Crystal, Symmetry, Method, Remark, Result
CuLiF2, R-3m, hybrid DFT (HSE06), -, calculated energy band gap 3.6 eV
Ga2TeSH2, P1, GLLB-SC, doubtful, reciprocal of the direction-averaged inverse hole effective mass 3.115 m0
SrPH, R3m, WC, -, reciprocal of the direction-averaged inverse hole effective mass 0.305 m0
GaAlSb2, Pmm2, DFT-PBEsol, doubtful, "Tr(κ_L)/3 at 300 K 28.13 W/mK; κ_l,avg (300 K, no isotope scattering) 28.63 W/mK"